Calculated properties

Crystal; Symmetry; Theory; Result
CO6SiTi; P2; PBE; mean atomic volume 13.6 Å³/atom
La4ScIn3O12; P-1; MACE-MPA-0+D3(BJ) (machine-learned potential); enthalpy of formation -3.02 eV atom⁻¹
iron nickel silicide (FeNiSi4); R-3m; PET-OMat-S (machine-learned potential); mean atomic volume 13.1 Å³/atom
GeLi2S2Se; Cc; PBE; "mean separation ⟨d⟩ between sulfur and its 4 closest neighbors 2.419 Å; mean separation ⟨d⟩ between selenium and its 4 closest neighbors 2.485 Å"